We ran r2SCAN on HfZrSnGeO8 in Pmmm (remark: doubtful: it includes the strain energy of another functional's geometry) and found that its ΔE_mix vs. Pmmm HfSn₂GeO₈ and Pmmm HfZr₂GeO₈ is 1.635 meV per atom.